Relaxed structures from a DFT study of the step Br* + H* → HBr (earlier: HBr dissociates at a bond to H) on bare Ir(111)

They can include metastable forms, forms that only their symmetry keeps from distorting, and reference structures, such as a clean host or a free molecule. Many lattices were held, and may come from another functional. Learned potentials proposed many of the starting structures, and made any amorphous part.

A slab (1 Br, 1 H and 64 Ir atoms), relaxed in r2SCAN+rVV10 with the first 32 atoms held:
66
Lattice="10.8437 0 0 -5.4218 9.3909 0 0 0 19" pbc="T T F"
Ir 0 1.565 4.75
Ir 2.711 1.565 4.75
Ir 5.422 1.565 4.75
Ir 8.133 1.565 4.75
Ir -1.356 3.913 4.75
Ir 1.356 3.913 4.75
Ir 4.066 3.913 4.75
Ir 6.777 3.913 4.75
Ir -2.711 6.261 4.75
Ir 0 6.261 4.75
Ir 2.711 6.261 4.75
Ir 5.422 6.261 4.75
Ir -4.066 8.608 4.75
Ir -1.356 8.608 4.75
Ir 1.356 8.608 4.75
Ir 4.066 8.608 4.75
Ir 1.356 0.783 6.964
Ir 4.066 0.783 6.964
Ir 6.777 0.783 6.964
Ir 9.488 0.783 6.964
Ir 0 3.13 6.964
Ir 2.711 3.13 6.964
Ir 5.422 3.13 6.964
Ir 8.133 3.13 6.964
Ir -1.356 5.478 6.964
Ir 1.356 5.478 6.964
Ir 4.066 5.478 6.964
Ir 6.777 5.478 6.964
Ir -2.711 7.826 6.964
Ir 0 7.826 6.964
Ir 2.711 7.826 6.964
Ir 5.422 7.826 6.964
Ir 0.009 0.001 9.162
Ir 2.712 0.002 9.163
Ir -1.325 2.334 9.185
Ir 4.05 2.335 9.183
Ir 6.783 2.344 9.152
Ir 1.361 2.354 9.179
Ir -2.699 4.688 9.157
Ir 0.011 4.692 9.162
Ir 2.709 4.688 9.164
Ir 5.421 4.689 9.154
Ir -1.346 7.038 9.16
Ir 1.362 7.035 9.154
Ir 4.068 7.037 9.157
Ir -4.06 7.061 9.181
Ir 0.003 9.387 9.155
Ir 2.716 9.386 9.152
Ir 5.442 1.564 11.34
Ir 8.119 1.562 11.338
Ir -1.373 3.92 11.339
Ir 4.089 3.919 11.338
Ir 6.777 3.912 11.338
Ir -2.704 6.243 11.341
Ir 5.421 6.248 11.339
Ir 0 6.269 11.339
Ir 2.719 6.266 11.337
Ir -1.318 8.588 11.335
Ir 1.361 8.609 11.34
Ir 4.038 8.588 11.336
Ir -0.047 1.584 11.371
Ir 2.763 1.58 11.369
Ir 1.359 3.945 11.418
Ir -4.061 8.551 11.367
H 1.349 3.982 13.009
Br 1.361 0.746 13.401

A slab (1 Br, 1 H and 64 Ir atoms), relaxed in rev-vdW-DF2 with the first 32 atoms held:
66
Lattice="10.8437 0 0 -5.4218 9.3909 0 0 0 19" pbc="T T F"
Ir 0 1.565 4.75
Ir 2.711 1.565 4.75
Ir 5.422 1.565 4.75
Ir 8.133 1.565 4.75
Ir -1.356 3.913 4.75
Ir 1.356 3.913 4.75
Ir 4.066 3.913 4.75
Ir 6.777 3.913 4.75
Ir -2.711 6.261 4.75
Ir 0 6.261 4.75
Ir 2.711 6.261 4.75
Ir 5.422 6.261 4.75
Ir -4.066 8.608 4.75
Ir -1.356 8.608 4.75
Ir 1.356 8.608 4.75
Ir 4.066 8.608 4.75
Ir 1.356 0.783 6.964
Ir 4.066 0.783 6.964
Ir 6.777 0.783 6.964
Ir 9.488 0.783 6.964
Ir 0 3.13 6.964
Ir 2.711 3.13 6.964
Ir 5.422 3.13 6.964
Ir 8.133 3.13 6.964
Ir -1.356 5.478 6.964
Ir 1.356 5.478 6.964
Ir 4.066 5.478 6.964
Ir 6.777 5.478 6.964
Ir -2.711 7.826 6.964
Ir 0 7.826 6.964
Ir 2.711 7.826 6.964
Ir 5.422 7.826 6.964
Ir 0.007 0.001 9.177
Ir 2.711 0.003 9.178
Ir -1.329 2.335 9.198
Ir 4.05 2.337 9.197
Ir 6.782 2.345 9.166
Ir 1.36 2.354 9.192
Ir -2.7 4.689 9.171
Ir 0.009 4.692 9.176
Ir 2.709 4.689 9.178
Ir 5.421 4.69 9.168
Ir -1.347 7.038 9.174
Ir 1.361 7.036 9.169
Ir 4.068 7.038 9.172
Ir -4.061 7.059 9.195
Ir 0.002 9.388 9.169
Ir 2.715 9.387 9.166
Ir -0.047 1.584 11.394
Ir 2.761 1.581 11.394
Ir 5.441 1.565 11.37
Ir 8.119 1.563 11.367
Ir -1.372 3.921 11.369
Ir 1.359 3.943 11.44
Ir 4.088 3.919 11.368
Ir 6.776 3.913 11.367
Ir -2.705 6.244 11.37
Ir 5.42 6.248 11.367
Ir 0 6.269 11.369
Ir 2.717 6.267 11.367
Ir -4.062 8.554 11.392
Ir -1.322 8.59 11.364
Ir 1.36 8.609 11.369
Ir 4.04 8.59 11.366
H 1.341 3.986 13.046
Br 1.36 0.749 13.448

A slab (1 Br, 1 H and 64 Ir atoms), relaxed in PBEsol with the first 32 atoms held:
66
Lattice="10.8437 0 0 -5.4218 9.3909 0 0 0 19" pbc="T T F"
Ir 0 1.565 4.75
Ir 2.711 1.565 4.75
Ir 5.422 1.565 4.75
Ir 8.133 1.565 4.75
Ir -1.356 3.913 4.75
Ir 1.356 3.913 4.75
Ir 4.066 3.913 4.75
Ir 6.777 3.913 4.75
Ir -2.711 6.261 4.75
Ir 0 6.261 4.75
Ir 2.711 6.261 4.75
Ir 5.422 6.261 4.75
Ir -4.066 8.608 4.75
Ir -1.356 8.608 4.75
Ir 1.356 8.608 4.75
Ir 4.066 8.608 4.75
Ir 1.356 0.783 6.964
Ir 4.066 0.783 6.964
Ir 6.777 0.783 6.964
Ir 9.488 0.783 6.964
Ir 0 3.13 6.964
Ir 2.711 3.13 6.964
Ir 5.422 3.13 6.964
Ir 8.133 3.13 6.964
Ir -1.356 5.478 6.964
Ir 1.356 5.478 6.964
Ir 4.066 5.478 6.964
Ir 6.777 5.478 6.964
Ir -2.711 7.826 6.964
Ir 0 7.826 6.964
Ir 2.711 7.826 6.964
Ir 5.422 7.826 6.964
Ir 6.782 2.345 9.138
Ir -2.7 4.689 9.142
Ir 0.009 4.692 9.148
Ir 5.42 4.69 9.139
Ir -1.347 7.038 9.146
Ir 1.36 7.036 9.141
Ir 4.067 7.038 9.143
Ir 0.002 9.388 9.141
Ir 2.715 9.387 9.138
Ir 0.008 0.002 9.15
Ir 2.71 0.003 9.152
Ir -1.329 2.336 9.167
Ir 4.05 2.337 9.166
Ir 1.359 2.353 9.164
Ir 2.709 4.689 9.15
Ir -4.062 7.06 9.163
Ir -0.05 1.584 11.345
Ir 2.764 1.581 11.343
Ir 5.441 1.565 11.314
Ir 8.118 1.563 11.311
Ir -1.374 3.921 11.314
Ir 4.089 3.919 11.312
Ir 6.776 3.913 11.312
Ir -2.705 6.243 11.314
Ir 5.42 6.248 11.311
Ir -0.001 6.269 11.315
Ir 2.718 6.267 11.313
Ir -4.061 8.55 11.342
Ir -1.318 8.588 11.31
Ir 1.36 8.609 11.313
Ir 4.037 8.589 11.311
Ir 1.359 3.945 11.376
H 1.345 3.995 12.975
Br 1.359 0.758 13.331
